crystal; system; theory; work function [eV]
BP; sulfur on the phosphorus site (S_{P}) in a sheet, 1/16 substitution; DFT (r2SCAN); 4.07